Within r2SCAN on r2SCAN+rVV10 geometries, a free-standing (100) film of 6 cation layers cut from monoclinic (P21/c) HfO2 (with 1 × (O replaced by NH) on each face per 27 Å² cell) (remark: not checked against measurements; sensitive to the arrangement of H) is found to have an absolute value of the vacuum-level discontinuity across the film of 0.00 eV.